Q: What does PBEsol give for monoclinic TlInF3 (#12)?
A: The hole effective mass mh* harmonically averaged over directions is 1.663 m0, the G_Hill is 8.90 GPa, the Young's modulus (Voigt–Reuss–Hill average) is 24.10 GPa, the ν (Hill average) is 0.354 and the polycrystalline longitudinal sound velocity is 2.418 km/s.

Q: What does LDA give for Se substituting for S in 1T-NbS2 (P-3m1) (1 in 18) (remark: doubtful: it includes the strain energy of another functional's geometry)?
A: The substitution energy is 0.54 eV.

Q: What does r²SCAN give for Ir substituting for Ta in Ba2BiTaO6 (R-3) (1 in 4)?
A: The substitution energy is 8.69 eV.

Task: estimate the HSE06 result for the (0 1 0) facet of monoclinic MgHg2SeTe2 (#8) (4.5 Å slab).
Answer: ionization potential (IP) 5.92 eV

Task: estimate the HSE06 result for the (11-20) facet of trigonal In2Al2P3As (#156) (4.0 Å slab).
Answer: average distance from each atom to its closest neighbor 2.381 Å, slab thickness between the outermost nuclei 2.612 Å and minimum atomic pair distance r_min 2.295 Å

Q: What does PBEsol give for orthorhombic La2BiO2 (#69)?
A: The average DOS within approximately ±0.4 eV of the Fermi level is 0.161 states/eV per atom.

Q: What does PBEsol give for a neutral Hf-on-Y antisite in YHf2N3 (Immm) (30-atom cell, from the pure elements)?
A: The defect formation energy is 0.13 eV.

Q: What does TASK give for a neutral Tl interstitial in Cs2TlTiCl6 (R-3) (30-atom cell)?
A: The net spin magnetic moment per cell is 4 μ_B and the largest atomic spin magnetic moment is 1.429 μ_B.